We ran HSE on an O dangling bond (backed by one Si) with added H near the interface of SiO2 on 3C-SiC(001) (3.6 Å into the amorphous SiO2 from interface 1) (remark: one site in one model; its depth differs with its charge; a lower structure may be missing; this method missed its lab check) and found that its binding energy (positive if bound) relative to interstitial H 4.9 Å into the amorphous SiO2 (Fermi level at the CBM of 3C-SiC) is 3.98 eV.